double perovskite Ca2LaNbO6 by r²SCAN => shear modulus 62.4 GPa, Young's modulus 162 GPa, Poisson ratio 0.30, density 4.86 g/cm³, hydrostatic bulk modulus 132 GPa, universal anisotropy index 0.23
La3YN4 (P2/c) by r²SCAN => bulk modulus 134 GPa